Simulation summary

In substituting for Zn at the 180° domain wall on (21-30) in wurtzite ZnO, IDB* wall with one kink per 2.5 unit cells, moving by kink propagation, q = +1, wall area per defect 89 Å² / r2SCAN+rVV10 / shortest indium bond at the most stable domain-wall position 2.03 Å / q_Bader(In) at the most stable domain-wall site 1.85 e / shortest bond length of In in the energetically favored domain 2.05 Å / net atomic charge of In from Bader analysis, preferred domain 1.84 e